Computed values

Calculations on rhombohedral Pd₃Sb₂Sn₃ (R-3m, no. 166) with rev-vdW-DF2 (remark: doubtful: it includes the strain energy of another functional's geometry) yield an E_f of 0.1 eV/atom.
With MEAM (force field), we obtain for cubic TiCo (Pm-3m, no. 221) (-1% isotropic strain within the (110) plane) an elastic strain energy of 2.990 meV atom⁻¹ and a mean in-plane normal stress in the tension-positive convention of -3.919 GPa.
Calculations on tetragonal NiAg₈ (I4/mmm, no. 139) with SG4 (remark: doubtful: the k-mesh, or the interpolation on it, may be too coarse) yield a density of states within about 0.2 eV of the Fermi energy of 0.346 states/eV per atom.
Calculations on rhombohedral WCo₄NiSi₉ (R3m, no. 160) ([1-100] axis strained uniaxially by -3.6%) with DFT-HSE06 yield a calculated bandgap energy of 0.0 eV.
Calculations on orthorhombic Mo₂InGaO₈ (Imm2, no. 44) (under 5 GPa pressure) with DFT-r2SCAN yield a unit-cell edge length a of 6.516 Å, a unit-cell parameter b of 6.571 Å, a length of lattice vector c of 6.223 Å, a ρ of 6.287 g/cm³, a mean nearest-neighbour (NN) spacing of 1.949 Å and a minimum distance from Mo to its nearest neighbors of 1.875 Å.
Calculations on rhombohedral CO₂ (R-3c, no. 167) with HSE12 yield a calculated bandgap energy of 8.9 eV.
With RPA@r²SCAN, we obtain for rhombohedral AlBAs₂ (R3m, no. 160) an E_f of -0.2 eV/atom.
With DFT-PBEsol, we obtain for tetragonal ErAgS₂ (I4₁md, no. 109) a unit-cell edge length a of 5.326 Å, a length of lattice vector c of 11.48 Å, a ρ of 6.920 g/cm³ and a mean nearest-neighbour (NN) spacing of 2.666 Å.
With DFT-r2SCAN, we obtain for Bi2SbS4 (Imma) (+1% uniaxial strain along [100]) a d_max from Bi to its first coordination shell of 2.893 Å.
With HSE06+D3(BJ), we obtain for monoclinic AlSeF (C2/m, no. 12) (remark: doubtful: it includes the strain energy of another functional's geometry) an E_f of -2.0 eV/atom.
With DFT-PBEsol, we obtain for monoclinic AgYS₂O₈ (C2/m, no. 12) (using the AgInS₂O₈ cell parameters) a photon energy at which the absorption coefficient reaches 10 μm⁻¹ of 5.932 eV, an optical reflectivity at a wavelength of 589 nm of 7.876 %, a refractive index at a wavelength of 589 nm of 1.780, an extinction coefficient k at 589 nm of 0.000, a refractive index at a wavelength of 193 nm of 2.299 and an extinction coefficient k at 193 nm of 0.467.
With r²SCAN+D3(BJ), we obtain for monoclinic C₃Cl₃N₃ (C2/c, no. 15) (under 4 GPa pressure) a harmonic mean of the directional hole effective masses of 1.371 m_0.
Calculations on cubic NpP (Pm-3m, no. 221) with WC yield a net magnetic moment μ of 1.9 μB per atom.
With vdW-DF, we obtain for monoclinic Ti₃Co₂Ni (C2/c, no. 15) (ε = -2.25% along [001], all other strain components zero) a density of states within about 0.4 eV of the Fermi energy of 0.727 states/eV per atom.
Calculations on Ba4Zn2PNAs2 (Pm) (-1% biaxial strain in the (001) plane) with DFT-PBEsol (remark: doubtful) yield an electron band mass of 0.31 m_0.
Calculations on rhombohedral Ag₄CuCl₅ (R3m, no. 160) ((0001) biaxial strain, ε∥ = +2.4%, ε⊥ = 0) with AM05 yield a calculated bandgap energy of 0.6 eV.
With PET-OMat-S (machine-learned potential), we obtain for D03-ordered Fe₃Al (-2% isotropic strain within the (111) plane) a mean atomic volume of 11 Å³/atom.
With EAM (force field), we obtain for cubic MgTaCu₄ (F-43m, no. 216) (-0.75% isotropic strain within the (001) plane) a mean atomic volume of 14 Å³/atom.
With DFT-r2SCAN, we obtain for tetragonal Cu₂InGaS₄ (I-42m, no. 121) (under 6 GPa pressure) a calculated bandgap energy of 0.9 eV.
Calculations on monoclinic C₂₈F₁₄O₆ (P2₁/c, no. 14) with rVV10 yield a calculated bandgap energy of 0.9 eV.
With DFT-PBEsol, we obtain for a nanosheet of HfZrTi₂Se₈ (+1% in-plane uniaxial strain perpendicular to the shortest lattice vector, other dimensions fixed) an elastic strain energy of 0.622 meV atom⁻¹ and a uniaxial membrane stress (negative in compression) of 0.718 N/m.
Calculations on Pb2Si5C5Sn2 (R3m) with MACE-MPA-0 (machine-learned potential) yield a mean atomic volume of 18 Å³/atom.
Calculations on orthorhombic CdZn₄S₂Se₃ (Imm2, no. 44) with revTPSS (remark: doubtful: it includes the strain energy of another functional's geometry) yield an E_f of -0.6 eV/atom.
With GW (G₀W₀@r²SCAN), we obtain for orthorhombic ordered Mg₀.₄Zn₀.₆Se (Imm2, no. 44) (using the Mg₂Zn₃S₅ cell parameters) a calculated minimum direct energy gap of 3.825 eV.